Computed values

N substituting for S in Pd3AgS4 in P42/m (1 in 16) was studied in DFT (PBEsol), where its substitution energy equals 2.9 eV.
A bromine atom occupying an oxygen lattice site (3-fold site) in M-NbGdO4 (1 out of 16) was studied in SevenNet-0 (machine-learned potential), where its substitution energy equals 4.4 eV.
Hg substituting for Zn in Cd2ZnWO6 in P21/c (1 in 4) was studied in DFT (PBEsol), where its substitution energy equals 3.0 eV.
A scandium atom occupying a hafnium lattice site in NbTiHf2Si8 in C222 (1 out of 8) was studied in r2SCAN+SOC (remark: doubtful: it includes the strain energy of another functional's geometry), where its substitution energy equals 0.4 eV.
Within vdW-DF2, a strontium atom occupying an yttrium lattice site (site 2 of 3) in Y5LaN6 in C2/m (1 out of 20) (remark: doubtful: it includes the strain energy of another functional's geometry) is found to have a substitution energy of 2.8 eV.
Within PET-OMAD-S (machine-learned potential), a molybdenum atom occupying a niobium lattice site in Ru3NbSi2 in P4/mmm (1 out of 4) is found to have a substitution energy of 0.4 eV.
Within r2SCAN+rVV10, an iron atom occupying an aluminum lattice site in AlTi3C2 in P63/mmc (1 out of 8) is found to have a substitution energy of 1.9 eV.
A tin atom occupying a germanium lattice site (7-fold site) in Pt3Ge2 in Cmcm (1 out of 12) was studied in BEEF-vdW (remark: doubtful: it includes the strain energy of another functional's geometry), where its substitution energy equals 0.1 eV.